formula; symmetry; system; functional; unrelaxed separation energy at an opening displacement of 2.2 Å [J/m^2]; decohesion energy for complete rigid separation [J/m^2]
Ru; P6_3/mmc, no. 194; (0001) cleavage with Au replacing Ru atoms at the fracture plane, 3.95 Au atoms/nm² (1 per 4 primitive surface cells), charge-neutral supercell, cleaved between atomic layers 2.13 Å apart; r²SCAN; 4.501; 4.899